* reaction Ru(dmbd)(CO)3* → Ru(dmbd)(CO)2* + CO* on Ru(0001) precovered with 1.3 dmbd per nm², 1.59 nm² cell, dmbd: 2,3-dimethylbutadiene: harmonic transition-state theory on RPBE//rev-vdW-DF2 (remark: may be too fast, as any rise to the separated fragments isn't counted) log10 of the unblocked reaction probability per gas-surface encounter at 300 °C (no blocking by the layer) -2.6
* surface reaction MoCl$_{5}$_ads → MoCl$_{4}$_ads + Cl_ads on Mo(110) with 5.3 × 10¹⁴ cm⁻² of preadsorbed NH, supercell area of 1.12 nm²: harmonic transition-state theory on rev-vdW-DF2 (remark: this method missed its lab check on clean surfaces' barriers; the layer rearranges into a higher form than its reference, and a lower one may exist; may be too fast, as any rise to the separated fragments isn't counted; further bonds break past the saddle) log10 of the unblocked reaction probability per gas-surface encounter at 300 °C (no blocking by the layer) 0.0
* elementary step Si$_{3}$H$_{8}$* → SiH$_{3}$SiH$_{2}$SiH$_{2}$* + H* on the Si termination of tetragonal MoSi$_{2}$(112) at 12.1 nm⁻² O precoverage, supercell area of 1.24 nm²: harmonic transition-state theory on RPBE//rev-vdW-DF2 (remark: the layer has a lower arrangement that the search missed; the surface itself rearranges; may include a further rebuilding of the surface; any barrier to entering the layer is left out; the saddle is mainly another motion than the bond's breaking) log10 of the unblocked reaction probability per gas-surface encounter at 300 °C (no blocking by the layer) -16.1
* N$_{2}$H$_{4}$(ads) → NH$_{2}$NH(ads) + H(ads) on Rh(111) at a Cl precoverage of 6.0 nm⁻², supercell area of 1.01 nm²: harmonic transition-state theory on RPBE//rev-vdW-DF2 (remark: any barrier to entering the layer is left out) log10 of the unblocked reaction probability per gas-surface encounter at 300 °C (no blocking by the layer) -7.9
* reaction HCl* → Cl* + H* on Al-terminated θ-CuAl2(001) precovered with 9.6 Cl per nm², supercell area of 1.46 nm²: harmonic transition-state theory on optB88-vdW//rev-vdW-DF2 (remark: the same calculation in rev-vdW-DF2 missed its lab check on clean surfaces' barriers; the layer has a lower arrangement that the search missed; the surface itself rearranges; may include a further rebuilding of the surface; any barrier to entering the layer is left out) log10 of the unblocked reaction probability per gas-surface encounter at 300 °C (no blocking by the layer) -3.3
* HCHO(ads) → HCO(ads) + H(ads) on Ir(111) at a F precoverage of 13.6 nm⁻², supercell area of 1.03 nm²: harmonic transition-state theory on optB88-vdW//rev-vdW-DF2 (remark: the same calculation in rev-vdW-DF2 missed its lab check on clean surfaces' barriers; any barrier to entering the layer is left out) log10 of the unblocked reaction probability per gas-surface encounter at 300 °C (no blocking by the layer) 0.0
* dissociation of adsorbed AlH$_{2}$Cl into adsorbed AlHCl and H on the Al/Ir-terminated IrAl(110) surface: harmonic transition-state theory on rev-vdW-DF2 (remark: this method missed its lab check on barriers) log10 γ at 300 °C, γ = reaction probability per gas-surface collision 0.0
* reaction Ti(N(CH3)2)4* → Ti(N(CH3)2)3* + N(CH3)2* on Si-terminated C54-TiSi2(111) precovered with 17.6 Ti per nm², supercell area of 1.82 nm²: harmonic transition-state theory on r2SCAN+rVV10//rev-vdW-DF2 (remark: the same calculation in rev-vdW-DF2 missed its lab check on clean surfaces' barriers; the barrier may be too high, as the path starts above the reactants' lowest state; the program warned about an electronic state; may be too fast, as any rise to the separated fragments isn't counted) log10 γ at 300 °C, γ = reaction probability per gas-surface collision 0.0